* Eu3Cu2P3 (space group R-3m): r2SCAN+U ΔE(2+ → 3+) 0.26 eV per ion, relative volume decrease for the 2+ → 3+ valence transition 10.4 %
* Pt3Eu3SiP2 (space group P-6m2, no. 187): r2SCAN+U ΔE(2+ → 3+) 0.36 eV per ion, relative volume decrease for the 2+ → 3+ valence transition 8.2 %
* InEu (space group Pm-3m, no. 221): r2SCAN+U ΔE(2+ → 3+) 0.89 eV per ion, relative volume decrease for the 2+ → 3+ valence transition 13.6 %
* rock-salt europium selenide: r2SCAN+U ΔE(2+ → 3+) 1.67 eV per ion, relative volume decrease for the 2+ → 3+ valence transition 15.0 %
* Eu2IF3 (space group P-3m1, no. 164): r2SCAN+U ΔE(2+ → 3+) 2.88 eV per ion, relative volume decrease for the 2+ → 3+ valence transition 4.1 %
* Eu2RhIr (space group Fm-3m): r2SCAN+U ΔE(2+ → 3+) -0.41 eV per ion, relative volume decrease for the 2+ → 3+ valence transition 4.4 %
* CaEuO2 (space group P4/mmm): r2SCAN+U ΔE(2+ → 3+) 0.97 eV per ion, relative volume decrease for the 2+ → 3+ valence transition 7.1 %
* EuCaNH (space group R3m, no. 160): r2SCAN+U ΔE(2+ → 3+) 0.50 eV per ion, relative volume decrease for the 2+ → 3+ valence transition 7.4 %
* Eu2O2S (space group P-3m1, no. 164): r2SCAN+U ΔE(2+ → 3+) -2.17 eV per ion, relative volume decrease for the 2+ → 3+ valence transition 10.1 %
* PtEuSi (space group P-6m2, no. 187): r2SCAN+U ΔE(2+ → 3+) 0.38 eV per ion, relative volume decrease for the 2+ → 3+ valence transition 8.1 %
* EuRhGa2 (space group Cmcm): r2SCAN+U ΔE(2+ → 3+) 0.43 eV per ion, relative volume decrease for the 2+ → 3+ valence transition 9.0 %
* YbNi (space group Pnma): r2SCAN+U ΔE(2+ → 3+) -0.08 eV per ion, relative volume decrease for the 2+ → 3+ valence transition 10.5 %
* PtEuAs (space group I4_1md, no. 109): r2SCAN+U ΔE(2+ → 3+) 0.48 eV per ion, relative volume decrease for the 2+ → 3+ valence transition 6.1 %
* InEu2N (space group Cmcm, no. 63): r2SCAN+U ΔE(2+ → 3+) 0.18 eV per ion, relative volume decrease for the 2+ → 3+ valence transition 11.2 %
* EuCa3N2H2 (space group R-3m, no. 166): r2SCAN+U ΔE(2+ → 3+) -1.02 eV per ion, relative volume decrease for the 2+ → 3+ valence transition 6.6 %
* LiEu2N (space group R-3m): r2SCAN+U ΔE(2+ → 3+) 0.42 eV per ion, relative volume decrease for the 2+ → 3+ valence transition 14.9 %
* PdRhEu2 (space group Amm2, no. 38): r2SCAN+U ΔE(2+ → 3+) 0.22 eV per ion, relative volume decrease for the 2+ → 3+ valence transition 11.1 %